Calculations on the (1 0 0) facet of anatase (titanium(IV) oxide) (terminated by TiO2 over TiO2, from the bulk band edges) with r²SCAN yield a conduction band minimum below the vacuum level of 4.99 eV. When TiO2 (anatase, I41/amd) is measured, the electron affinity is 3.9 eV.
With r2SCAN with HSE06 band edges, we obtain for a vacancy on the Se sublattice (V(Se)) in PRhSe in P2_13 (remark: further charges may be stable) a zero-phonon line energy E_ZPL for capture of an electron by the defect with charge +1 of 1.10 eV, a reorganisation energy λ for electron capture by a centre of charge +1 of 0.22 eV, an avg. phonon energy (e⁻ capture at q = +1) of 22 meV, a Huang–Rhys factor S (lower bound, electron capture, q = +1) of 9.9, a classical barrier for electron capture by multiphonon emission at a center of charge +1 of 0.86 eV and a photoluminescence peak energy for radiative recombination of a conduction-band electron with the defect in charge state +1 of 0.88 eV.
Calculations on FeSnRuO6 in P42nm with r²SCAN yield a closest Ru–O contact distance of 1.94 Å, a closest Fe–O contact distance of 1.99 Å and a closest Sn–O contact distance of 2.04 Å.
Calculations on the (11-20) AlLa3NiS7 surface in P6_3 (terminated by La over La, from the bulk band edges) with HSE06 yield an ionization potential of 4.69 eV.
Calculations on the (0 1 1) Al2GaIr2NiTi3 surface in Amm2 (terminated by half a plane of Ga over TiNiAl and, on the other side, terminated by half a plane of Ga over Ir) with r²SCAN yield a γ_avg of 2.36 J m-2 and a directionally averaged mean tensile surface stress f of 1.7 N/m.
Calculations on Si incorporated on the Al sublattice (Si(Al)) in Al2GaP3 in Cc (lattice site 4a (0.5 0.08 0.5), growth environment most favourable for its incorporation) with r2SCAN with HSE06 band edges yield a defect formation enthalpy with the Fermi energy at midgap of -0.04 eV.
Calculations on the (01-1) surface of ZnMoO4 in P-1 (ending in O over 2 O, from the bulk band edges) with HSE06 yield a conduction band minimum below the vacuum level of 3.31 eV.
Calculations on the (1 1 2) Cr3NaO8 surface in C2/m (terminated by O over O) with r2SCAN+U yield a surface formation energy of 0.45 J m-2.
With r²SCAN, we obtain for the (1 1 0) ideal β-cristobalite silicon(IV) oxide surface (terminated by half a plane of O over SiO) an outward displacement of the outermost O atoms relative to the slab centre of -0.17 Å.
Calculations on Si migration by the interstitial mechanism in ZnO in P63mc (wurtzite, charge +4) with r²SCAN yield an energy barrier for migration within the (0 0 1) plane of 2.39 eV and an upper-bound migration barrier for 3D percolation of 2.44 eV.
With r²SCAN, we obtain for the (1 0 0) Ca3Ga2N4 surface in C2/c (terminated by half a plane of Ca over CaN) an E_CBM − E_SS (lowest unoccupied surface state) of 1.74 eV and an isotropic surface stress f (tensile positive) of 1.6 N/m.
Calculations on Al incorporated on the Dy sublattice (Al(Dy)) in C-type dysprosium sesquioxide (8a position with (x, y, z) = (0, 0, 0)) with HSE06 (remark: further charges may be stable; 4f levels left out) yield a charge-state transition level (2-/0) referenced to the VBM of 5.40 eV and a charge-state transition level (2-/0) under the CBM of 0.08 eV.
Calculations on the (0001) AgGdSi surface in P-62m (terminated by Gd3Si over Ag3Si2) with r²SCAN yield a workfunction of 3.39 eV.
Calculations on the (10-10) Al2Ge2Yb surface in P-3m1 (terminated by AlGe over AlGe) with r²SCAN yield a workfunction of 5.00 eV.
Calculations on interstitial O (O(i)) in Cd3MgO4 in P-43m (growth conditions giving the lowest defect formation energy) with r2SCAN with HSE06 band edges yield a defect formation enthalpy with the Fermi energy at midgap of 2.56 eV.
Calculations on the (2 0 -1) Se4V5 surface in C2/m (terminated by Se over V) with r²SCAN yield a local moment on the vanadium atoms nearest the surface of 1.78 μ_B.
With r2SCAN+rVV10 with HSE06 band edges, we obtain for Zr incorporated on the Bi sublattice (Zr(Bi)) in BiI3 (bismuth(III) iodide) in P-31m an emission FWHM at 300 K for hole capture in charge state 0 of 0.28 eV.
Calculations on the (101) surface of Sc2Ge3 in Immm (ending in half a plane of Ge over Sc) with r²SCAN yield a workfunction of 3.96 eV.
With HSE06, we obtain for Li on Mg's site in MgCd2ZnSe4 in I-4 a charge-state transition level (-/+) referenced to the VBM of 0.34 eV and a charge-state transition level (-/+) under the CBM of 1.89 eV.
With HSE06, we obtain for Li incorporated on the Zn sublattice (Li(Zn)) in AsGaSZn in R3m a charge-state transition level (-/0) referenced to the VBM of 0.04 eV and a charge-state transition level (-/0) under the CBM of 1.87 eV.
Calculations on the (0 0 1) BiGaNi2Zr2 surface in I-42d (terminated by half a plane of Ni over Zr) with r²SCAN yield a surface formation energy of 1.91 J m-2.
With r2SCAN+rVV10, we obtain for Cl4O3Tc2 in C2/m an area-normalized exfoliation energy of 13.0 meV/Å², an E_exfol/atom of 35 meV per atom, a monolayer density of states at the Fermi level of 0.11 per eV per atom, a work function of the layer of 6.74 eV and an out-of-plane distance between a layer's outermost nuclei of 5.83 Å.
With r2SCAN with HSE06 band edges, we obtain for a vacancy on the Li sublattice (V(Li)) in Br3Li6N in Ibca (16f (0.11, 0.11, 0.46), growth conditions giving the lowest defect formation energy) a defect formation enthalpy with the Fermi energy at midgap of 1.75 eV.
Calculations on interstitial Ca in Ca2ZrO4 in Pbam with r2SCAN with HSE06 band edges (remark: further charges may be stable) yield a number of unpaired electrons per defect of charge +2 of 0.00, a number of unpaired electrons per defect of charge +1 of 1 and a number of unpaired electrons per defect of charge 0 of 0.00.
Calculations on N incorporated on the Se sublattice (N(Se)) in Pt2Se3Tl in P-3m1 with r2SCAN with HSE06 band edges yield a number of unpaired electrons per defect of charge 0 of 1 and a number of unpaired electrons per defect of charge -1 of 0.00.
With r²SCAN, we obtain for the (1 1 1) LuRh2 Laves phase surface (terminated by Lu over Rh) a workfunction of 3.69 eV.
With r²SCAN, we obtain for the (1 1 2) AgBa2In4Pd3 surface in P-4m2 (terminated by PdIn over Ba2PdAgIn2) an outward displacement of the outermost In atoms relative to the slab centre of -0.06 Å and an outward displacement of the outermost Pd atoms relative to the slab centre of -0.61 Å.
Calculations on rhombohedral Cr2S3 in R-3 with r²SCAN yield a closest Cr–S contact distance of 2.39 Å.
With r2SCAN+rVV10, we obtain for a neutral Se vacancy in Cd3ZnSe4 in P-43m (Se-rich) a defect formation energy without geometry optimisation of 3.99 eV and a total magnetic moment change ΔM of 0.0 μ_B.
With r2SCAN with HSE06 band edges, we obtain for Au incorporated on the Ga sublattice (Au(Ga)) in β-gallium sesquioxide in C2/m (crystallographic site 4i, (x, y, z) = (0.34, 0, 0.19)) a charge-state transition level (+/2+) referenced to the VBM of 1.45 eV, a charge-state transition level (+/2+) under the CBM of 2.73 eV, a charge-state transition level (0/+) referenced to the VBM of 2.26 eV, a charge-state transition level (0/+) under the CBM of 1.92 eV, a charge-state transition level (-/0) referenced to the VBM of 3.27 eV and a charge-state transition level (-/0) under the CBM of 0.91 eV.
Calculations on a vacancy on the Ga sublattice (V(Ga)) in GaAs (gallium monoarsenide) with HSE06 (remark: v_Ga can rearrange into a lower defect; shallow levels aren't counted) yield a maximum stable charge of 0 e and a minimum stable charge of -3 e.
Calculations on the (100) surface of Zr2CN in P4/mmm (ending in half a plane of ZrC over ZrN) with r²SCAN yield an isotropic surface stress f (tensile positive) of 0.9 N/m.